formula	system	functional	result
gaseous ZrF3(OH)	name: trifluoro(hydroxo)zirconium	ωB97X-D3(BJ)	Zr-F distance (center to ligand) 1.909 Å; Zr-O distance 1.905 Å; F-Zr-F angle 109 degrees; F-Zr-O angle 110 degrees
vapor-phase ligand metathesis of ZrF4 with Al(CH3)3 giving Zr(CH3)F3 and Al(CH3)2F	-	ωB97X-D3(BJ)	Zr-F distance (reacting bond in the first reactant) 1.90 Å; Zr-F Mayer bond order (reacting bond in the first reactant) 0.92; Hirshfeld charge on the Zr in the first reactant 1.06 e; Al-C distance (reacting bond in the second reactant) 1.96 Å; Al-C Mayer bond order (reacting bond in the second reactant) 1.05; Hirshfeld charge on the Al in the second reactant 0.59 e
gaseous ZrF3⁺	singlet, cation of: zirconium trifluoride	ωB97X-D3(BJ)	Zr-F distance (center to ligand) 1.841 Å; F-Zr-F angle 111 degrees
gaseous ZrF2(NMe2)2	name: bis(dimethylamido)difluorozirconium	ωB97X-D3(BJ)	Zr-F distance (center to ligand) 1.933 Å; shortest Zr-N distance (center to ligand) 2.010 Å; longest Zr-N distance (center to ligand) 2.017 Å; F-Zr-F angle 112 degrees; smallest F-Zr-N angle 107 degrees; largest F-Zr-N angle 111 degrees
gaseous ZrF(OH)3⁺	doublet, cation of: fluorotrihydroxozirconium	ωB97X-D3(BJ)	Zr-F distance 1.873 Å; shortest Zr-O distance (center to ligand) 1.868 Å; longest Zr-O distance (center to ligand) 2.034 Å; smallest F-Zr-O angle 114 degrees; largest F-Zr-O angle 119 degrees; smallest O-Zr-O angle 68 degrees